DFT results

Calculations on Gd2VAsO8 (I-4m2) (m/n superlattice, m = 1, n = 1) with optB88-vdW+U+SOC yield a max. atomic spin moment ms of 6.795 μB and a maximum absolute m_orb over all atomic sites of 0.008 μB.